With transition-state theory on ωB97M-V//r²SCAN+rVV10, we obtain for tetrakis(dimethylamido)hafnium adsorbed on a full inhibitor layer of ethanol (bound by EtOH + OH* → C2H5O* + H2O; 4.5 per nm²) on hydroxylated monoclinic ZrO2(-111), with 4.5 bridging OH per nm² (1.33 nm² cell) (remark: not checked against measurements; with estimated vibrations) a log10 of the rate constant of molecular desorption in s⁻¹ (150 °C) of 11.6. Calculations on gaseous IrO2F⁺ (doublet, cation of: fluorodioxoiridium) with ωB97X-D3(BJ) yield a highest Hirshfeld spin population on one O atom of 0.41 and a Hirshfeld spin population on the F atom of 0.13. Calculations on CH2CHCH adsorbed on the Rh(211) surface with rev-vdW-DF2 yield a net Bader charge on the adsorbate of -0.24 e, a work function change on adsorption (one adsorbate per 1.07 nm²) of -0.41 eV and a highest harmonic wavenumber of the adsorbate of 3012 cm-1. With HSE06 on r²SCAN geometries, we obtain for a Ga atom (bonded to 5 O; 3.78 Å from the defect) at an O vacancy holding one H (charge +1; as H on metal; the missing O was bonded to 2 In and 2 Ga; nearest metals Ga at 1.9 Å, In at 2.2 Å, Ga at 2.6 Å, In at 2.8 Å and In at 3.5 Å) in InGaZnO4 quenched into the amorphous state at 270 K ps⁻¹ (remark: such values missed their lab check; a learned potential made the glass) a quadrupole coupling C_Q of ⁷¹Ga of -20.6 MHz. With PBE0-D3(BJ)//ωB97X-D3(BJ), we obtain for the gas-phase dissociation TaH2F2 → TaHF2 + H (remark: not checked against measurements; a ground state's spin is unsure) a bond dissociation energy at 0 K of 2.93 eV. Calculations on the gas-phase dissociation Ni(CO)3(SMe2)⁺ → Ni(CO)2(SMe2)⁺ + CO with ωB97M-V//ωB97X-D3(BJ) (remark: not checked against measurements; far from the other functionals; the double hybrid and the other functionals disagree) yield a dissociation energy at 0 K of 0.69 eV. With rev-vdW-DF2 on r²SCAN+rVV10 geometries, we obtain for the reaction Si-C + H2O → Si-OH + H-C of one molecule with one Si-C bond in hydrogenated amorphous silicon carbonitride (SiCN:H) with 21% H (modelled as Si46N32C26H28) (at one 1.9 Å bond picked as typical, with the attacked Si bonded to 2 N and 2 C, and the leaving C to 2 H and 2 Si at angles of 107°, 110° and 112° to the bond) (remark: barely checked against measurements; the glass is a bond-switching model; this glass's gap and easiest reactions may be those of defects; probably about 0.2 eV too low, to judge by coupled cluster on molecules) a transition-state energy (relative to the free gas and the empty glass) of 2.46 eV. Calculations on the (O_i–H_i) defect complex in beta-Si3N4 (spin-polarized, total moment 1 μB at charge state -2 and 0 μB at charge state -3, not the lowest-energy structure but a metastable one at charge state -2) with DFT-r2SCAN (remark: one charge is never the lowest (negative U); the pair isn't bound at some charges; this method missed its lab check) yield a transition level above valence band (-2/-3) of 2.10 eV and a transition level below conduction band (-2/-3) of 2.89 eV. With r²SCAN-D4/SMD//B3LYP-D4, we obtain for the aqueous cleavage of the Si-N bond of Si(OH)3-N(SiH3)2 (a cluster model of silicon nitride) by NH2OH (by its O) (3 further explicit waters, etchant at 1 mol/L, associative path) (remark: this method missed its lab check) a Gibbs energy of the reactant complex relative to the separated reactants (25 °C) of 6.7 kJ/mol, a Gibbs energy of the first transition state relative to the separated reactants (Si-O forms, 25 °C) of 45.5 kJ/mol, a Gibbs energy of the first intermediate relative to the separated reactants (adduct, 25 °C) of 40.1 kJ/mol, a Gibbs energy of the second transition state relative to the separated reactants (H transfer, 25 °C) of 69.1 kJ/mol, a Gibbs energy of the second intermediate relative to the separated reactants (adduct, 25 °C) of 53.7 kJ/mol and a Gibbs energy of the product complex relative to the separated reactants (25 °C) of -8.0 kJ/mol. Calculations on a lone Au ad-atom on Co(0001) with RPBE (remark: the same calculation in r2SCAN+rVV10 missed its lab check on barriers) yield a hopping diffusion barrier in the easiest direction of 0.073 eV. Calculations on an O vacancy with added F near the interface of amorphous HfO2 on amorphous In3GaZn2O8 (1.2 Å into the amorphous In3GaZn2O8 from interface 1) with DFT-HSE06 (remark: one site in one model; the defect moves or rebonds away from this site; a lower structure may be missing; not checked against measurements) yield a binding energy (positive if bound) relative to interstitial F 5.4 Å into the amorphous In3GaZn2O8 (Fermi level at the VBM of amorphous In3GaZn2O8) of -0.80 eV, a binding energy (positive if bound) relative to interstitial F 5.4 Å into the amorphous In3GaZn2O8 (Fermi level at mid-gap of amorphous In3GaZn2O8) of 1.46 eV and a binding energy (positive if bound) relative to interstitial F 5.4 Å into the amorphous In3GaZn2O8 (Fermi level at the CBM of amorphous In3GaZn2O8) of 1.99 eV. Calculations on In-substituted wurtzite GaN (33.3% cation-site substitution) (stress-free, single Ga32In16N48 special quasirandom structure, collective polarization reversal through the hexagonal-BN-like intermediate) with DFT-PBEsol (remark: the same calculation in r2SCAN+rVV10 missed its lab check; real films switch at far lower fields) yield an intrinsic coercive field from the path's steepest slope (forward) of 35.3 MV/cm and an intrinsic coercive field from the path's steepest slope (backward) of 35.6 MV/cm. With PBEsol + Boltzmann transport with a constant relaxation time, we obtain for NbGe2 (P6222) (r2SCAN structure) (remark: the same calculation in r2SCAN missed its lab check on Hall coefficients for a constant mean free path) an ordinary weak-field Hall coefficient at 295 K (negative if electron-like) (field along a) of 1.86 ×10⁻¹⁰ m³/C, an ordinary weak-field Hall coefficient at 295 K (negative if electron-like) (field along c) of -0.231 ×10⁻¹⁰ m³/C and an ordinary weak-field Hall coefficient at 295 K (negative if electron-like) (averaged over directions) of 1.17 ×10⁻¹⁰ m³/C. Calculations on a Si atom (bonded to 1 O at 1.67 Å and 3 Si at 2.36 to 2.57 Å; 1.4 Å from the defect's centre; 0.6 Å into the Si from the interface) at an O vacancy (charge 0; 0.5 Å into the amorphous SiO2 from the interface) in a stack of SiO2 on Si(001) with PBEsol ΔSCF on HSE06 geometries (remark: atoms' shifts narrowly missed their lab check; one small model of the interface; the frozen core made Si's shifts 12% too large in test molecules) yield a core-level Si 2p binding-energy shift (relative to the mean line inside the Si without the defect) of 1.20 eV, an initial-state part of the Si 2p shift (relative to the mean line inside the Si without the defect) of 0.84 eV and a final-state (screening) part of the Si 2p shift (relative to the mean line inside the Si without the defect) of 0.36 eV. With LAK on r²SCAN geometries, we obtain for an In atom (bonded to 5 O at 2.05 to 2.32 Å) in amorphous In2O3 (defect-free, melt-quenched sample 2) (remark: such values missed their lab check, which had only other elements; a learned potential made the glass; the sign means little, as η is near 1) a quadrupole coupling C_Q of ¹¹⁵In of 309 MHz. With DD-PBE0 on HSE06 geometries, we obtain for an Al_i center in AlN (charge 0, spin 1/2, about Cs symmetry, nucleus: Al with 3 N at 1.85 to 2.00 Å and 6 Al at 2.30 to 2.57 Å, part of the defect, 2.3 Å from the atom with the most spin) (remark: the isotropic part lacks core polarization) an isotropic ²⁷Al hyperfine coupling a of -31.7 MHz and an axial ²⁷Al hyperfine coupling b (A∥ = a + 2b) of 21.6 MHz.